DFT results

tetragonal BaNd₂MnS₅ (space group I4/mcm) / r²SCAN and PBEsol+U / band center of the strongest IR absorption: 129 cm⁻¹ / IIR of the strongest band: 1152 km/mol / total intensity of the IR-active modes: 4310 km/mol / highest polar longitudinal optical phonon frequency: 406 cm⁻¹
CuAu-ordered Ga₂AsP / r²SCAN / band center of the strongest IR absorption: 347 cm⁻¹ / IIR of the strongest band: 525 km/mol / total intensity of the IR-active modes: 1040 km/mol / highest polar longitudinal optical phonon frequency: 371 cm⁻¹